Computed values

r2SCAN+rVV10 predicts that CsRbCd3Te4 (space group Ima2, #46) has a calculated E_gap of 2.07 eV. r2SCAN0 predicts that Sr3Sc2Si3O12 (space group Ia-3d, #230) has an enthalpy of formation of -3.48 eV per atom.